Simulation summary

LAK on r²SCAN geometries gives an In atom (neighbours O at 2.07, 2.08, 2.15 and 2.17 Å; nearest metal Zn at 2.91 Å; 4.4 Å from the defect) at an O vacancy (charge +1; the missing O was bonded to 2 In and 1 Ga; nearest metals In at 2.0 Å, In at 2.1 Å, Ga at 2.3 Å, Ga at 3.5 Å and In at 3.8 Å) in a-InGaZnO4 cooled at a rate of 270 × 10¹² K/s (remark: not checked against measurements; a learned potential made the glass; the isotropic part lacks core polarization; this form is never the stable one in HSE06) a ¹¹⁵In isotropic hyperfine coupling constant of 161 MHz, a smallest-magnitude principal value of the ¹¹⁵In hyperfine tensor of 158 MHz, a ¹¹⁵In hyperfine coupling tensor principal component (intermediate in magnitude) of 159 MHz and a largest-magnitude principal value of the ¹¹⁵In hyperfine tensor of 166 MHz.